CaCrB3O7 [Cmme] by r2SCAN+U => formation energy per atom -2.83 eV per atom
Rb2PtAs [Cmcm] by r2SCAN+rVV10 => formation energy per atom -0.51 eV per atom